First-principles data

tetragonal Fe13Ir3 (P4/mmm, tetragonal)
functional: PBEsol+SOC
magnetic moment: 2.25 μB per atom

TmVO4 (I41/amd), (100) surface, 7.1 Å film
functional: DFT-HSE06
magnetic moment: 0.33 μB per atom

orthorhombic gadolinium monosilicide (GdSi) (Pnma, orthorhombic), (010) facet, 5.8 Å thick layer
functional: PBEsol+U
magnetic moment: 3.71 μB per atom

monoclinic TiVO4(001) surface (C2/m, monoclinic), 6.2 Å thick layer
functional: DFT-HSE06
magnetic moment: 0.17 μB per atom

MnFe2PdNi2, slab cut parallel to the (110) plane, around 7 Å in thickness, indices relative to the ordered structure's axes, outermost Mn exchanged for Pt
functional: DFT-HSE06
magnetic moment: 1.77 μB per atom

monoclinic Ga2V2O7(110) surface (C2/m, monoclinic), 14.6 Å thick layer
functional: DFT-r2SCAN
magnetic moment: 0.18 μB per atom

tetragonal Co2ZnGe(110) surface (P4/mmm, tetragonal), 4.0 Å thick layer
functional: r²SCAN+SOC
magnetic moment: 0.76 μB per atom

tetragonal NdRh2P2 (P4/nmm, tetragonal)
functional: PBEsol+SOC
magnetic moment: 0.63 μB per atom

tetragonal Fe2Co(110) surface (I4/mmm, tetragonal), 9.9 Å thick layer
functional: HSE12s
remark: doubtful: the cells may be in different spin or electronic states, so their differences needn't come from the stated change
magnetic moment: 2.71 μB per atom

orthorhombic NiCu(100) surface (Pnma, orthorhombic), 10.5 Å thick layer
functional: HSEsol
remark: doubtful
magnetic moment: 0.41 μB per atom

monoclinic VPtSSe3 (Cm, monoclinic), 2D sheet, 2 ML
functional: rVV10
magnetic moment: 0.16 μB per atom

monoclinic Ti2MnTe6 (C2/m, monoclinic)
functional: rVV10
magnetic moment: 0.34 μB per atom

monoclinic MnSn2O2Cl2 (C2/m, monoclinic), 2D sheet, 2 ML
functional: HSEsol
remark: not the ground state
magnetic moment: 0.71 μB per atom

triclinic CsVSSe2(010) surface (P-1, triclinic), 19.7 Å thick layer
functional: DFT-r2SCAN
magnetic moment: 0.27 μB per atom

orthorhombic PbFe2SnO6 (Pmn21, orthorhombic)
functional: rMS-RPBEl
remark: not the ground state
magnetic moment: 0.75 μB per atom

monoclinic EuGa(001) surface (C2/m, monoclinic), 5.2 Å thick layer
functional: BEEF-vdW
magnetic moment: 3.58 μB per atom